Q: What does hybrid DFT (HSE06) give for substitutional Al on the Zr site neighboring substitutional Ta on the Hf site in ordered Hf0.5Zr0.5O2 in Pc (ordered phase of the alloy, minimum-energy defect configuration at each q) (remark: the supercell may bias an open shell's anisotropy; a charge isn't stable at this strain; not checked against measurements)?
A: The change in defect formation energy at +2% biaxial strain in the (001) plane for charge state -1, with the Fermi level at the VBM is 198 meV.

Q: What does hybrid DFT (HSE06) give for substitutional Pt on the Ge site in rutile germanium(IV) oxide (lowest-energy configuration for each charge state) (remark: the supercell may bias an open shell's anisotropy; it may have changed its form; not checked against measurements)?
A: The change in defect formation energy at +2% biaxial strain in the (001) plane for charge state +1, with the Fermi level at the VBM is -83 meV.

Q: What does hybrid DFT (HSE06) give for substitutional Sn on the Al site in rhombohedral lanthanum aluminium oxide in R-3c (lowest-energy configuration for each charge state) (remark: rough, as the host's stress is far from linear; it may have changed its form; not checked against measurements)?
A: The change in defect formation energy at +2% biaxial strain in the (001) plane for charge state -1, with the Fermi level at the VBM is -1450 meV.